HCOOH* → CHOH* + O* on Ir(111) already carrying 7.8 × 10¹⁴ CO/cm², slab area 1.03 × 10⁻¹⁴ cm² per cell
functional: r2SCAN+rVV10//rev-vdW-DF2
remark: the same calculation in rev-vdW-DF2 missed its lab check on clean surfaces' barriers; the layer rearranges into a higher form than its reference, and a lower one may exist; the barrier may be too high, as the path starts above the reactants' lowest state
reverse activation barrier from the separately adsorbed products: 0.85 eV

w-AlN, Mg<sub>Al</sub>–V<sub>Al</sub> pair, net magnetization 2 μB (q = +2), 1 μB (q = +1), metastable geometry for q = +1
functional: hybrid DFT (HSE06)
remark: the same atoms are lower as another defect; one charge is never the lowest (negative U)
trap level E<sub>t</sub> − E<sub>v</sub> (+2/+1): 0.83 eV
trap depth E<sub>c</sub> − E<sub>t</sub> (+2/+1): 4.77 eV

bare In0.5Ga0.5As(110), surface Ga atom (bonded to 3 As, and to O of the adsorbate; 0.6 Å below the adsorbate-free surface's top heavy atom) beside intact adsorbed acetic acid, coverage 0.69 per nm²
functional: HSE06 ΔSCF on r2SCAN+rVV10 geometries
remark: its lab check passed, but had no case like this; the alloy is an ordered stand-in; its calibration, in a metal, may not carry over
binding energy E<sub>b</sub> of the gallium 2p3/2 level with respect to the vacuum level of the surface without adsorbates (calibrated to one measured line): 1121.97 eV

Ga on Si's site near the interface of pseudomorphic Si0.75Ge0.25 on Si(001), 2.1 Å into the Si0.75Ge0.25 from interface 1, at a site bonded to 4 Si, Fermi level at the VBM of Si0.75Ge0.25, against α-Ga and Si
functional: DFT (r2SCAN)
remark: one site in one model; not checked against measurements
ΔE<sub>f</sub>, charge state -1: 0.55 eV

InN(000-1):H, reaction GaCl(g) → GaCl* (adsorption of a growth species), three-quarters of the surface atoms H-terminated, A = 1.30 nm² per cell
functional: RPBE//r2SCAN+rVV10
remark: not checked against measurements
adsorption energy (negative values indicate binding): -0.81 eV

6-cation-layer free-standing (0001) slab of hexagonal wurtzite ZnO (P63mc), 2×2 cell, adsorbates: NH<sub>2</sub>⁻ (positive face) and H⁺ (negative face), coverage 1 per 36 Å² on each face
functional: r2SCAN+rVV10
remark: not checked against measurements
average cation Bader charge in cation layer 1 (counted from the positive polar surface): 1.22 e
average cation Bader charge in cation layer 2 (counted from the positive polar surface): 1.26 e
average cation Bader charge in cation layer 3 (counted from the positive polar surface): 1.27 e
average cation Bader charge in cation layer 4 (counted from the positive polar surface): 1.27 e
average cation Bader charge in cation layer 5 (counted from the positive polar surface): 1.27 e
average cation Bader charge in cation layer 6 (counted from the positive polar surface): 1.29 e

Cu [Fm-3m], beryllium impurity atoms dissolved
functional: optB86b-vdW on r2SCAN geometries
remark: the same calculation in r2SCAN missed its lab check on differences between solutes
equilibrium activation energy for diffusion by the vacancy mechanism, relative to its most stable site: 1.68 eV

O on N's site with added H near the interface of Si3N4 on the polar faces of GaN, 6.0 Å into the GaN from interface 2, the N face, (000-1), of GaN against Si3N4
functional: DFT (r2SCAN)
remark: one site in one model; not checked against measurements
ΔE(passivation) with H<sub>2</sub> molecules as the source or sink of atoms, for ε<sub>F</sub> at midgap in GaN (negative values exothermic): 0.70 eV

wurtzite GaN [P6<sub>3</sub>mc], P<sub>N</sub>–Ga<sub>i</sub> pair, charge +1, C1 symmetry, local vibrational mode: the 3rd highest of 4 found about its light atoms, in a phonon gap
functional: DFT (r2SCAN)
proportion of the vibrational mode's kinetic energy localised on the phosphorus of the defect: 0.72
fractional contribution to the mode kinetic energy from a Ga neighbour 2.30 Å away from the P of the defect: 0.12
fractional contribution to the mode kinetic energy from a Ga neighbour 2.25 Å away from the P of the defect: 0.09
angle between the c axis and the displacement of the defect P atom: 73 deg

amorphous In-Zn oxide (In:Zn = 1:3), O atom (bonded to 1 In and 3 Zn; 3.09 Å from the defect) at an O vacancy (charge 0; the missing O was bonded to 4 Zn; nearest metals Zn at 1.6 Å, Zn at 1.8 Å, Zn at 1.9 Å, Zn at 2.1 Å and Zn at 3.5 Å)
functional: LAK on r2SCAN geometries
remark: such values missed their lab check; a learned potential made the glass
¹⁷O NMR quadrupolar coupling parameter C_Q: 2.14 MHz

thermal atomic layer deposition of Co on Co(0001) using Co(tmeda)Cl<sub>2</sub> followed by SiH<sub>4</sub>, doses: 10 Pa for 2 s then 100 Pa for 10 s, with 5 s purges, tmeda: tetramethylethylenediamine
functional: a mean-field microkinetic model on rev-vdW-DF2 (worse than guessing on published processes)
remark: this model missed its lab check; the model has no sink for the precursor's carbon, so any that stays limits growth; some by-products' volatility is assumed; saturation is unsure, as dense layers rebuild the surface; no growth of Co, with solid Si favoured; that may be false, as this functional puts deposition too far uphill
net Co GPC at 100 °C: 0.00 atoms/nm²
net Co GPC at 200 °C: 0.00 atoms/nm²

P atom adsorbed on the Al/Ru-terminated (110) surface of RuAl
functional: RPBE//rev-vdW-DF2
remark: the same calculation in rev-vdW-DF2 missed its lab check
formation energy referenced to gas-phase PH<sub>3</sub> and H<sub>2</sub>: -1.62 eV

bare TiN(100) surface, ordered monolayer of the sulfonic acid C4H10O3S (R-SO3H → RSO3* + ½ H2, R = butyl), 3.74 molecules/nm², 1 per cell
functional: BEEF-vdW on rev-vdW-DF2 geometries
remark: this kind of calculation missed its lab check; such changes were mostly too negative
work function change upon coating: 1.20 eV

beta-Ga<sub>2</sub>O<sub>3</sub> [C2/m], Fe<sub>Ga</sub>–Li<sub>Ga</sub> pair, charge -2, spin 5/2, on the Ga site with 6 O at a mean 2.00 Å and the Ga site with 6 O at a mean 2.00 Å, about C1 symmetry, nucleus: O with 2 Ga at 1.82 to 1.84 Å and 1 Fe at 1.99 Å, 1.99 Å from the atom with the most spin
functional: PBEsol on HSE06 geometries
¹⁷O isotropic hyperfine coupling constant: -17.1 MHz
electron–nuclear dipolar coupling constant T for ¹⁷O (A∥ = A<sub>iso</sub> + 2T): -1.62 MHz
oxygen-17 quadrupole coupling constant (QCC): 5.67 MHz
net spin within the atom's Voronoi cell: 0.121 electrons

interstitial oxygen near the HfSiO<sub>4</sub>/Si(001) heterointerface, depth 0.5 Å into Si measured from interface 2, the lower Si(001) face facing HfSiO<sub>4</sub>, 3 Si bonding partners at charge +2, 2 Si at charge -2
functional: hybrid DFT (HSE06)
remark: one site in one model; one charge is only metastable; its rebonding leaves an atom further out short of a bond; this method missed its lab check; includes rebonding
mass-weighted distortion ΔQ (0/-1): 11.3 amu^½ Å

H<sub>2</sub>O<sub>2</sub>* → 2 OH* on O-precovered Rh(111) (11.9 O/nm²), slab area 1.01 × 10⁻¹⁴ cm² per cell
functional: rev-vdW-DF2
O–O distance at the transition state (breaking bond): 1.99 Å
modulus of the imaginary harmonic frequency of the transition structure on a rigid slab: 187 1/cm
net Bader charge of the adsorbate at the transition state: -0.29 e
zero-point vibrational energy correction to the forward reaction barrier: -0.09 eV

amorphous In-Ga oxide (In:Ga = 1:1), In atom (bonded to 6 O at 2.11 to 2.35 Å), defect-free, quenched sample 6
functional: HSE06 on r2SCAN geometries
remark: such values missed their lab check, which had only other elements; a learned potential made the glass
¹¹⁵In quadrupole coupling C_Q (eQV_zz/h): 279 MHz

the first transition state in the aqueous cleavage of the Si-Si bond of SiH2-Si on an edge of a ten-atom cage cut from silicon and capped with H, as on a (100) face (a cluster model of silicon) by water (helped by H3PO4), 3 further explicit waters, etchant at 1 mol/L, direct path with no adduct; at this point: Si-O forms, Si-Si breaks and 2 H transfers
functional: B3LYP-D4/C-PCM
length of the Si–Si bond to the leaving group: 2.873 Å
absolute value of the imaginary frequency: 42 1/cm
bond-forming Si–O distance: 1.791 Å
attack angle relative to the bond to the leaving group: 175 deg

amorphous In-Ga mixed oxide with a molar In-to-Ga ratio of 1:2, O atom (bonded to 3 In and 1 Ga; 3.22 Å from the defect) at interstitial H (charge +1; as a hydroxyl; nearest metals Ga at 2.3 Å, In at 2.4 Å, In at 2.6 Å, Ga at 2.7 Å and In at 2.9 Å)
functional: DFT (r2SCAN)
remark: not checked against measurements; a learned potential made the glass; without the cell's charged background, about 0.2 eV higher per unit of positive charge; with the core hole its sign may differ
initial-state O 1s binding energy relative to the average for oxygen in the defect-free film: -0.36 eV
initial-state ΔBE(O 1s) vs. the same atom without the defect: -0.09 eV

PtAl2 [Fm-3m], I migration by the interstitial mechanism, at rest I takes a site of Pt and pushes that atom out
functional: RPBE + harmonic transition-state theory on rescaled r2SCAN geometries and vibrations
remark: not checked against measurements; the lowest interstitial has a host atom off its site, which may take a high barrier to reach; in the undisturbed crystal it would dissolve less, bind to vacancies much more strongly and perhaps move faster
log₁₀ D (D in m²/s) at 100 °C: -36.7
log₁₀ D (D in m²/s) at 400 °C: -23.1
log₁₀ D (D in m²/s) at 800 °C: -16.9
diffusion activation energy Q (from the slope of the Arrhenius plot at 400 °C): 2.25 eV
log10 D<sub>0</sub> (D<sub>0</sub> in m²/s, T = 400 °C): -6.3

Ta<sub>4</sub>N<sub>5</sub> [I4/m], Bi hopping between interstitial positions
functional: DFT (r2SCAN)
q<sub>Bader</sub>(Bi) at the transition state: 1.64 e
Bi magnetic moment at the saddle point: 0.01 μB
relaxation volume at the saddle point: 28.8 Å³
d<sub>min</sub>(Bi-N) at the TS: 2.13 Å

amorphous In-Zn mixed oxide with a molar In-to-Zn ratio of 1:5, O atom (bonded to 4 Zn at 1.98 to 2.14 Å), defect-free, melt-quenched sample 5
functional: DFT (r2SCAN)
remark: such values missed their lab check; a learned potential made the glass; the sign means little, as η is near 1
¹⁷O NMR quadrupolar coupling parameter C_Q: -3.44 MHz
asymmetry parameter η of the electric field gradient tensor: 0.97

beta-Si<sub>3</sub>N<sub>4</sub> [P6<sub>3</sub>/m], Hf<sub>Si</sub>–Mg<sub>Si</sub> pair, lowest-energy configuration for each charge state
functional: hybrid DFT (HSE06)
remark: not checked against measurements
lowest principal value of the force dipole tensor at defect charge q = 0 (positive when it dilates the crystal): 17.2 eV
intermediate eigenvalue of the elastic dipole tensor in charge state 0 (positive for lattice expansion): 24.9 eV
highest principal component of the elastic dipole tensor, P<sub>max</sub> (charge state 0, positive for expansion of the host): 43.8 eV

H atom transfer from adsorbed CH<sub>3</sub>CHCH<sub>2</sub> to the Al-terminated Ni<sub>2</sub>Al<sub>3</sub>(10-11) surface, leaving CH<sub>3</sub>CCH<sub>2</sub>*
functional: rev-vdW-DF2
remark: not checked against measurements
reaction energy with each species adsorbed separately: 0.43 eV